Computed values

Fm-3m ZrN(100) on I41/amd LuVO4(110) was studied in r²SCAN+rVV10 (remark: this method failed a lab check: work of separation), where its work of separation W_sep equals 1.59 J/m^2.